First-principles data

monoclinic BiAsSb2S2Te4 [No. 8]
functional: PBE+D3(BJ)
enthalpy of mixing ΔH_mix from the C2/m end members BiSbSTe2 and AsSbSTe2: -3.610 meV per atom